At the GGA-PBEsol level, a neutral N interstitial in Mg in Fm-3m (27-atom cell) shows a maximum displacement of a host atom from its unrelaxed position of 0.071 Å.